Calculated properties

[r2SCAN+rVV10] Cs2CaPuBr6 [No. 225]: μ_Pu = 5.48 μB